Calculated properties

PBEsol run on SrNiRuSiGe (space group C2221) finished: density of states within about 0.4 eV of the Fermi energy = 0.447 states/eV per atom, Hill shear modulus = 63.18 GPa, Young's modulus (Voigt–Reuss–Hill average) = 154.3 GPa, Γ-point frequency of the computational cell's topmost phonon branch = 412.4 cm^-1, enthalpy of mixing ΔH_mix from the I-4m2 end members SrNiRuGe2 and SrNiRuSi2 = -3.610 meV atom⁻¹, polycrystalline Poisson's ratio ν (Hill average) = 0.222